We ran DFT (PBEsol) on the band of the C-C stretch of CH bonded to two C and Hf (mixed with the rock of CH3 bonded to N; the lower in wavenumber of 2 such; one mode per cell) at the reacting site before the step O-Hf(C5H5)(NMe2)2* → O-HfH(C5H5)(NMe2)* + MeN=CH2 (earlier: HfCp(NMe2)3 binds at O-H and loses NMe2 as HNMe2) on low-cristobalite SiO$_{2}$(101) (single-silanol coverage: 4.9 nm⁻²) (cell area 1.6 nm²) (remark: such values missed their lab check in r2SCAN+rVV10) and found that its harmonic wavenumber is 1135 cm-1.